Simulation summary

With r2SCAN+U+rVV10, we obtain for NH4V(HPO3)2 (Cmc21) an avg. Bader vol. (N) of 14.2 Å³, an avg. Bader vol. (H) of 4.6 Å³, an avg. Bader vol. (V) of 7.9 Å³, an avg. Bader vol. (P) of 3.6 Å³ and an avg. Bader vol. (O) of 15.4 Å³.

With HSE, we obtain for Rb2KAu3As2 (R-3m) a calculated VBM–CBM gap of 1.67 eV.

Calculations on Ti2Ir3Sn2 (R3m) with r²SCAN yield a total spin magnetization with SOC of 0.95 μB per formula unit.

With r²SCAN, we obtain for TiTaB4 (P6/mmm) a CIE L* of 78, a colour parameter a* of 4, a b* (CIELAB color) of 7 and a CIELAB chroma C* of 8.

With r²SCAN, we obtain for Ag3SbO4 (P4_122) a m_e* (∥ ab) of 0.44 m_e and a m_e* along c of 0.33 m_e.

With r2SCAN+rVV10 shifted to the HSE06 gap, we obtain for C9H18S2Te (P2_1) a refractive index n along [010] at λ = 589 nm of 1.81, a refractive index at 589 nm in a direction 19° from the a axis of 1.85 and a refractive index at 589 nm at 14° to the c axis of 1.88.

With r²SCAN, we obtain for WAl5 (R-3c) a mean atomic volume of 15.1 Å3/atom.

With r²SCAN, we obtain for Mg2Pd2In (R-3m) an average net Bader charge per Mg atom of 1.55 e, an average net Bader charge per Pd atom of -1.51 e and an average net Bader charge per In atom of -0.07 e.

Calculations on Cs3SmSb2O6 (P-3m1) with r²SCAN yield a mean atomic volume of 22.8 Å3/atom.

Calculations on Y2Pd4Al3 (Cmce) with r²SCAN yield an unscreened plasma energy of the conduction electrons of 3.32 eV, a lowest principal unscreened plasma frequency of 3.20 eV, an energy of the lowest plasmon mode of 13.59 eV, a localized surface plasmon resonance quality factor −ε_1/ε_2 at 633 nm of 0.40, a solar absorptance at zero transmittance of 40 % and a daylight transmittance of a 10 nm film of 33 %.

With r²SCAN, we obtain for La3Ge6N11 (P4bm) a m_e* (∥ ab) of 1.8 m_e and a m_e* along c of 1.1 m_e.

With r²SCAN, we obtain for NaBa4F10 (C2/m) a principal component of the electric field gradient at the sodium site of 1.75 ×10²¹ V/m², an asymmetry parameter of the electric field gradient at Na of 0.91, a Na quadrupolar coupling magnitude of 4.40 MHz and a highest NQR transition frequency for Na of 2.48 MHz.

Calculations on Sc5Ni2Te (I4/mcm) with r²SCAN yield a net magnetization of 0.00 μB/atom.

With r²SCAN, we obtain for Cu2AuGaSe4 (I-42m) a ρλ product along the least favorable axis of 18.4 ×10⁻¹⁶ Ω m².

Calculations on Ce2I3Cl3 (P-6) with r2SCAN+U yield an average net Bader charge per Ce atom of 2.00 e, an average net Bader charge per I atom of -0.58 e and an average net Bader charge per Cl atom of -0.75 e.

Calculations on TlZnInI4 (P21/m) with r2SCAN+rVV10 yield a formation energy of -0.64 eV/atom.